Simulation summary

Task: estimate the AM05 result for V2ZnCu (P4mm, no. 99).
Answer: E_form 0.09 eV/atom